DFT results

| crystal | space group | system | functional | remark | result |
|---|---|---|---|---|---|
| Al1 Ga1 In1 O6 Sc1 | R3, No. 146 | +1.5% [0001] uniaxial strain, lateral dimensions fixed | GGA-PBEsol | doubtful | hole mass (harmonic mean over directions) 3.304 m_e |
| scandium aluminum nitride Sc2AlN3 | Immm, No. 71 | - | GGA-PBEsol | - | hole mass (harmonic mean over directions) 0.394 m_e |
| potassium cadmium phosphide K4CdP2 | R-3m, No. 166 | -1.6% strain applied along the [11-20] axis | GGA-PBEsol | doubtful | hole mass (harmonic mean over directions) 2.257 m_e |
| GdFeO3-type BaZrS3 | - | +3% equibiaxial strain in (010) | GGA-PBEsol | - | hole mass (harmonic mean over directions) 0.362 m_e; energy relative to the unstrained cell 19.21 meV/atom; mean in-plane stress, positive in tension 4.137 GPa |
| PbSi3C4 | P3m1 | - | GGA-PBEsol | - | hole mass (harmonic mean over directions) 0.586 m_e; shear modulus (Hill average) 130.3 GPa; Young's modulus (Hill average) 315.2 GPa; elastic constant C11 371.3 GPa; elastic constant C12 96.12 GPa |
| indium aluminum sulfide InAlS3 | Cm, No. 8 | -3% [010] uniaxial strain, lateral dimensions fixed | revPBE+D3(BJ) | - | hole mass (harmonic mean over directions) 0.582 m_e; energy relative to the unstrained cell 7.504 meV/atom; uniaxial stress, positive in tension -4.199 GPa |
| Ge1 O8 Ti3 | Cm, No. 8 | - | revPBE | - | hole mass (harmonic mean over directions) 2.180 m_e |
| lutetium scandium aluminum nitride LuSc2AlN4 | I-4m2, No. 119 | - | revTPSS | doubtful: the gap is so narrow that the bands may be inverted | hole mass (harmonic mean over directions) 0.267 m_e |
| WMoS2Se2 | P3m1 | at 0.5 GPa | GLLB-SC | - | hole mass (harmonic mean over directions) 0.810 m_e |
| KF | Fm-3m | +2% uniaxial strain along [001], other dimensions held | GGA-PBEsol | doubtful | hole mass (harmonic mean over directions) 2.671 m_e |
| cadmium zinc telluride CdZnTe2 | P3m1, No. 156 | +0.8% equibiaxial strain in (0001) | GGA-PBE | - | hole mass (harmonic mean over directions) 0.173 m_e; energy relative to the unstrained cell 0.692 meV/atom; mean in-plane stress, positive in tension 0.548 GPa |
| barium oxide BaO | P4/nmm, No. 129 | - | LDA (VWN) | - | hole mass (harmonic mean over directions) 1.586 m_e |
| Ge1 O8 Sn3 | Cmmm, No. 65 | - | GGA-PBE | - | hole mass (harmonic mean over directions) 1.553 m_e |
| F1 H6 P1 Si1 | - | nanosheet | r²SCAN | - | hole mass (harmonic mean over directions) 3.331 m_e |
| Al4Se3S | P3m1 | +1.5% biaxial strain in the (0001) plane | PBE+D3(BJ) | - | hole mass (harmonic mean over directions) 0.446 m_e; energy relative to the unstrained cell 3.721 meV/atom; mean in-plane stress, positive in tension 1.681 GPa |
| strontium silver calcium oxide SrAg4CaO4 | C2, No. 5 | - | GGA-PBE | doubtful | hole mass (harmonic mean over directions) 1.892 m_e |
| B2 Mn1 O6 Zr1 | R-3, No. 148 | - | mBJ | doubtful | hole mass (harmonic mean over directions) 2.715 m_e |
| zirconium platinum sulfide ZrPtS4 | P2/m, No. 10 | - | rVV10 | doubtful | hole mass (harmonic mean over directions) 0.607 m_e |
| Ge1 O4 Ti1 | P-421m, No. 113 | +0.8% equibiaxial strain in (001) | GGA-PBE | - | hole mass (harmonic mean over directions) 1.806 m_e; energy relative to the unstrained cell 1.095 meV/atom; mean in-plane stress, positive in tension 2.468 GPa |
| zinc cadmium tin oxide Zn2Cd3Sn3O8 | C2, No. 5 | - | PBE+D3 | - | hole mass (harmonic mean over directions) 0.817 m_e |
| lead zinc sulfide PbZnS2 | P-6m2, No. 187 | - | GGA-PBEsol | - | hole mass (harmonic mean over directions) 1.311 m_e |
| NaLaSn2O6 | I-42m | - | GGA-PBE | doubtful | hole mass (harmonic mean over directions) 1.559 m_e |
| O8 Si3 Sn1 | C2/m, No. 12 | - | GGA-PBE | - | hole mass (harmonic mean over directions) 1.377 m_e |
| GaAlSb2 | Pmc21 | - | AM05 | - | hole mass (harmonic mean over directions) 0.113 m_e |